Calculated properties

DFT (r2SCAN) run on TbTh2Al6 (C2/m) (remark: 4f moments left out) finished: net magnetic moment μ = 0.00 μB/atom
DFT (r2SCAN) run on Cs2NaAgH4 (I-4, No. 82) finished: net magnetic moment μ = 0.00 μB/atom